Simulation summary

[r2SCAN] a C dangling bond (backed by three Si, a C adatom over a second-layer C) near the interface of nitrided SiO2 on the polar faces of 4H-SiC, 0.5 Å into the amorphous SiO2 from interface 1, the Si face, (0001), of 4H-SiC against nitrided SiO2, total charge +1, reaction: C-H + H on an anion → bare C + H2 (remark: one path at one site in one model; the bonds that change differ from those named; an end point may not be fully relaxed; the same calculation in HSE06 missed its lab check): energy of the final state relative to the neutral dangling bond alone, H2 in the gas and a hole at the valence edge of 4H-SiC = -2.10 eV